[DFT-r2SCAN] Sr₂Ta₂O₇ (Fd3̄m, no. 227), (111) surface: surface energy σ = 1.43 J m⁻²
[r2SCAN+rVV10] GeSb₂Se₄ (R3m, no. 160), (101̄7) surface (remark: may be polar): surface energy σ = 0.40 J m⁻²
[DFT-HSE06] Ca₂Ga₄Si₅O₁₈ (Cccm, no. 66): calculated lowest direct bandgap = 6.05 eV
[DFT-r2SCAN] ordered Ga₀.₂Al₀.₈Sb (Imm2, no. 44): maximum directional lattice thermal conductivity at 300 K from the Boltzmann transport equation with r2SCAN = 42.77 W/m·K
[DFT-r2SCAN] YTiPd (P4/nmm, no. 129): enthalpy of formation = -0.48 eV atom⁻¹
[r2SCAN with the gap of HSE06, with independent particles] Ca₄Nb₂O₉ (P2₁/c, no. 14): largest principal refractive index in the long-wavelength limit = 2.04, oscillator energy in the single-oscillator model of refractive index dispersion = 8.8 eV
[DFT-HSE06] ZnAl₂GeN₄ (I4̄2m, no. 121): calculated band gap = 4.27 eV
[harmonic phonons in HSE06 (as a correction to r2SCAN's)] Ba6ZrO8 (Fm-3m): average phonon frequency (HSE06) = 211 1/cm, vibrational zero-point energy (ZPE) with the HSE06 hybrid functional = 39.2 meV/atom, minimum HSE06 phonon frequency at q-points that double the primitive cell (imaginary shown as negative) = 32.3 1/cm, phonon ω_max (HSE06) = 554 1/cm
[HSE06+D3] chalcopyrite ZnSiAs₂: calculated band gap = 1.70 eV [experimental value: band gap = 1.7 eV (chalcopyrite, 300 K, direct)]
[r2SCAN+rVV10] RbSH (P21/m): incompressibility = 15 GPa
[phonons at Γ and the response to a field (r2SCAN)] Na₂ZnS₂ (Ibam, no. 72): AMSET input static dielectric constant ε0 = 10.9, effective POP energy = 33 meV
[DFT-HSE06] double perovskite LiLa₂OsO₆: calculated band gap = 2.40 eV